Calculated properties

Within PBEsol on HSE06 geometries, substitutional osmium on the hafnium site in monoclinic hafnium oxide (charge -3, spin 1/2, about C1 symmetry, nucleus: Hf with 7 O at 2.06 to 2.32 Å and 1 Os at 2.62 Å, 2.62 Å from the atom with the most spin) (remark: hardly checked against measurements for such a metal; this charge is never the stable one; the isotropic part lacks core polarization) is found to have an isotropic hyperfine coupling constant of ¹⁷⁷Hf of -7.63 MHz and a ¹⁷⁷Hf anisotropic hyperfine parameter b (A∥ = a + 2b) of -0.54 MHz.
Within DD-PBE0 on HSE06 geometries, interstitial hydrogen paired with substitutional lanthanum on the hafnium site in zircon-type hafnium silicate (charge +2, spin 1, about C1 symmetry, nucleus: Hf with 8 O at 2.03 to 2.30 Å, 2.09 Å from the atom with the most spin) (remark: the defect's images may have set the spin's place; the isotropic part lacks core polarization) is found to have an isotropic hyperfine coupling constant of ¹⁷⁷Hf of -9.20 MHz and a ¹⁷⁷Hf anisotropic hyperfine parameter b (A∥ = a + 2b) of -0.32 MHz.